When tetragonal BaAgAuSb<sub>2</sub> (space group P4/nmm, no. 129) is calculated with r²SCAN+rVV10, the absorption of a small sphere in water (400 to 700 nm) is 13 μm²/μm³ and the absorption of a small sphere in water (700 to 1350 nm) is 9.4 μm²/μm³.
We ran DFT-r2SCAN on orthorhombic Zr<sub>2</sub>NiN (space group Cmcm, no. 63) and found that its absorption of a small sphere in water (400 to 700 nm) is 18 μm²/μm³ and its absorption of a small sphere in water (700 to 1350 nm) is 5.5 μm²/μm³.
We ran DFT-r2SCAN on tetragonal Cr<sub>2</sub>CoNi<sub>9</sub> (space group P4/mmm, no. 123) and found that its absorption of a small sphere in water (400 to 700 nm) is 12 μm²/μm³ and its absorption of a small sphere in water (700 to 1350 nm) is 3.1 μm²/μm³.
We ran DFT-r2SCAN on NiPd4Cu (space group P4/mmm) and found that its absorption of a small sphere in water (400 to 700 nm) is 18 μm²/μm³ and its absorption of a small sphere in water (700 to 1350 nm) is 3.3 μm²/μm³.
When rhombohedral Ag<sub>3</sub>TeSe (space group R-3m, no. 166) is calculated with r²SCAN+rVV10, the absorption of a small sphere in water (400 to 700 nm) is 15 μm²/μm³ and the absorption of a small sphere in water (700 to 1350 nm) is 2.1 μm²/μm³.
We ran DFT-r2SCAN on tetragonal Ni<sub>5</sub>GeSb (space group P4/mmm, no. 123) and found that its absorption of a small sphere in water (400 to 700 nm) is 21 μm²/μm³ and its absorption of a small sphere in water (700 to 1350 nm) is 3.6 μm²/μm³.
We ran r²SCAN+rVV10 on monoclinic Y<sub>5</sub>PTe<sub>5</sub> (space group C2/m, no. 12) and found that its absorption of a small sphere in water (400 to 700 nm) is 7.2 μm²/μm³ and its absorption of a small sphere in water (700 to 1350 nm) is 13 μm²/μm³.
We ran DFT-r2SCAN on orthorhombic BaInGe<sub>2</sub> (space group Pnma, no. 62) and found that its absorption of a small sphere in water (400 to 700 nm) is 13 μm²/μm³ and its absorption of a small sphere in water (700 to 1350 nm) is 5.1 μm²/μm³.